Within HSE06+SOC, tetragonal N₂Sr₂Zn (I4/mmm, #139) is found to have a thermopower S (undoped, a direction, 900 K) of 206 μV/K and a Seebeck coefficient Sc of the undoped material at 900 K of -1104 μV/K.
trigonal Cu₂GeS₄Sr (P3₂21, #154) was studied in r2SCAN+SOC, where its thermopower S (undoped, a direction, 900 K) equals -314 μV/K and its Seebeck coefficient Sc of the undoped material at 900 K equals -740 μV/K.
BaCaMgBi2 (Cmc21) was studied in r2SCAN+SOC (remark: The undoped crystal's own electrons and holes change the coefficient by 10 μV/K or more up to 10¹⁸ per cm³ at 300 K, up to 10¹⁹ at 600 K and up to 10²⁰ at 900 K, and the second set's often at heavier doping and lower temperature too. Those values, of which some even have their sign reversed, hang on the gap, and on giving electrons and holes the same relaxation time. r2SCAN usually makes a gap too narrow. HSE06 gives these bands a gap of 0.11 eV), where its thermopower S (undoped, a direction, 300 K) equals -204 μV/K, its thermopower S (undoped, a direction, 600 K) equals -170 μV/K, its thermopower S (undoped, a direction, 900 K) equals -150 μV/K, its intrinsic Seebeck coefficient along the b axis at room temperature equals 88 μV/K, its intrinsic Seebeck coefficient along the b axis at 600 K equals 67 μV/K and its intrinsic Seebeck coefficient along the b axis at 900 K equals 68 μV/K.
monoclinic AgCuGa₂Se₂Te₂ (C2, #5) was studied in r2SCAN+SOC (remark: The undoped crystal's own electrons and holes change the coefficient by 10 μV/K or more up to 10¹⁸ per cm³ at 600 K and up to 10¹⁹ at 900 K, and the second set's often at heavier doping and lower temperature too. Those values, of which some even have their sign reversed, hang on the gap, and on giving electrons and holes the same relaxation time. r2SCAN usually makes a gap too narrow. HSE06 gives these bands a gap of 1.07 eV), where its intrinsic thermopower along the third most conductive direction at room temperature equals -695 μV/K, its intrinsic thermopower along the third most conductive direction at 600 K equals -341 μV/K and its intrinsic thermopower along the third most conductive direction at 900 K equals -233 μV/K.